{"compound": "a-InGaZnO (In:Ga:Zn = 3:1:1)", "system": "In atom (with a share of the trapped electrons; neighbours O at 2.15, 2.17 and 2.26 Å; nearest metal Zn at 2.52 Å; 2.68 Å from the defect) at interstitial H (charge -1; as a hydroxyl; nearest metals In at 2.4 Å, In at 2.7 Å, In at 2.7 Å, In at 3.0 Å and Ga at 3.2 Å)", "method": "LAK ΔSCF on r²SCAN geometries", "remark": "not checked against measurements; a learned potential made the glass; the structure isn't a minimum in HSE06; it may ionize in a larger cell; metals trap two of the electrons, and in HSE06 such forms are almost never as stable as charge +1; without the cell's charged background, about 0.2 eV higher per unit of positive charge", "ΔBE(In 3d) relative to the In mean in the defect-free film [eV]": -0.33}
{"compound": "C", "space_group": "Fd-3m", "system": "Hg on C's site, charge +1, spin 3/2, about Td symmetry", "method": "DD-PBE0 on HSE06 geometries", "total spin-up minus spin-down population of the C atoms [electrons]": 2.62, "total spin-up minus spin-down population of the Hg atoms [electrons]": 0.38}
{"compound": "Ti2CN", "space_group": "I4_1/amd", "system": "Cl_i center, energetically most favorable site, Cl supplied by HCl precursor, H2 given off", "method": "RPBE on rescaled r²SCAN geometries", "remark": "not checked against measurements; the lowest interstitial has a host atom off its site, which may take a high barrier to reach; in the undisturbed crystal it would dissolve less, bind to vacancies much more strongly and perhaps move faster; the small cell strains the interstitial, raising its energy", "energy of solution ΔE_sol (ZPE not included) [eV]": 7.33, "dissolution energy with r2SCAN zero-point correction [eV]": 7.34}
{"compound": "hydroxylated monoclinic ZrO2(-111), with 2.3 terminal OH, 2.3 bridging OH and 2.3 H2O per nm²", "system": "reaction O-H* + AlCl3 → O-AlCl2* + HCl (first ligand exchange), in-plane supercell area of 1.33 nm²", "method": "r²SCAN+rVV10", "remark": "this method missed its lab check on barriers; a higher saddle may lie on the way; other bonds change too", "E(TS) − E(adsorbed reactants) [eV]": 1.09, "energy of the activated complex with the isolated reactants taken as zero [eV]": -2.37, "reverse barrier from the adsorbed products [eV]": 0.41, "overall energy barrier including desorption (largest rise from any state to a subsequent one) [eV]": 1.36}
{"compound": "gas-phase insertion reaction of SiHCl with MoO2Br2 giving MoO2(SiHBrCl)Br", "method": "ωB97X-D3(BJ)", "remark": "a species has a lower, rearranged form", "Hirshfeld (stockholder) charge of molybdenum in the product [e]": 0.74, "Hirshfeld (stockholder) charge of silicon in the product [e]": 0.20}
{"compound": "otherwise hydrogen-terminated Si(110) surface", "system": "band of the bend of SiH bonded to three Si (4 modes per cell) at the reacting site after the step AsH3(g) → AsH2* + H* (at two bonded surface atoms (bare Ge and bare Ge)), in-plane cell area of 1.3 nm²", "method": "r²SCAN+rVV10", "remark": "not checked against measurements; the product may have lower forms", "out-of-plane IR intensity per cell [km/mol]": 1.2}
{"compound": "M-phase (P21/c) ZrO2 (001) film with 6 layers of metal ions and vacuum on both sides", "system": "(2×1) slab cell, clean, 1 La-for-Zr and 1 F-for-O substitutions per 54 Å² surface unit cell, dopants in the subsurface cation layer (second from the surface)", "method": "one-shot HSE06 on r²SCAN+rVV10 orbitals and geometries", "remark": "not checked against measurements; the k-mesh can miss a band edge", "ionization energy of the surface near the dopants [eV]": 8.99, "ionisation energy of the far face [eV]": 8.63, "χ (dopant-side surface) [eV]": 3.69, "depth of the conduction band minimum below the vacuum level of the far face [eV]": 3.34, "calculated band gap (counting any surface states) [eV]": 5.29}
{"compound": "indium phosphide (InP)", "system": "V_P-H_i associate, charge +1, spin 1/2, about Cs symmetry, nucleus: In with 4 P at 2.55 to 2.56 Å, 4.23 Å from the atom with the most spin, mean of 2 alike", "method": "HSE06", "remark": "this charge is never the stable one; the isotropic part lacks core polarization", "Fermi contact hyperfine parameter a of ¹¹⁵In [MHz]": 136, "anisotropic ¹¹⁵In hyperfine interaction constant b (A∥ = a + 2b) [MHz]": 7.84}
{"compound": "amorphous ternary oxide containing gallium and zinc in a mole ratio of 5 to 1", "system": "O atom (bonded to 2 Ga and 1 Zn at 1.82 to 2.06 Å), defect-free quenched configuration #3", "method": "HSE06 on r²SCAN geometries", "remark": "such values missed their lab check; a learned potential made the glass", "¹⁷O quadrupolar coupling constant C_Q [MHz]": 5.73}
{"compound": "Si0.5Ge0.5(100)-(2×1), with one Cl on each dimer atom", "system": "surface Si atom (bonded to Cl and 2 Ge, and to Cl of the adsorbate; 1.1 Å below the adsorbate-free surface's top heavy atom) beside reacted Cl2 (split into 2 × Cl (on Si)), coverage 0.82 per nm²", "method": "r²SCAN on r²SCAN+rVV10 geometries", "remark": "one random arrangement of the alloy; other products may be lower", "ground-state partial charge on Si from Bader analysis [e]": 1.56, "q_Bader(Si) with the core hole (hole charge included) [e]": 0.87}
{"compound": "β-Si3N4(0001) with 6.0 NH2 and 6.0 NH per nm²", "system": "band of the scissor of NH2 bonded to Si (2 modes per cell) at the reacting site after the step N-H* + SiPh(OMe)3 → N-SiPh(OMe)2* + MeOH, 1.5 nm² cell", "method": "PBEsol", "remark": "not checked against measurements; the product may have lower forms", "out-of-plane IR intensity per cell [km/mol]": 25}
{"compound": "ditungsten carbide (W2C)", "space_group": "P-31m", "system": "Pt diffusion by exchange with a vacancy, W-site species + V_W pair, chemical-potential range cut off by elemental precipitation or spontaneous vacancies, stability against other compounds not imposed", "method": "optB86b-vdW on r²SCAN geometries", "remark": "the same calculation in r2SCAN missed its lab check; diffusion in real samples may be far faster", "activation energy of diffusion with equilibrium vacancies, W-rich [eV]": 4.24, "activation energy of diffusion with equilibrium vacancies, C-rich [eV]": 4.16}